Calculated properties

optB88-vdW//rev-vdW-DF2 predicts that Pt(CH₃)* dissociation to Pt(CH₂)* + H* at the (111) surface of platinum (remark: the same calculation in rev-vdW-DF2 missed its lab check; the barrier may be too low, as DFT didn't follow the whole path) has an activation barrier from the adsorbed reactant of 0.85 eV.